DFT results

| Compound | Case | Functional | net magnetic moment μ [μB per atom] | measured |
|---|---|---|---|---|
| bcc Fe | -2.4% [111] uniaxial strain | MVS | 2.62 | unstrained Fe (Im-3m): saturation moment per atom 2.221 μB (extrapolated to 0 K) |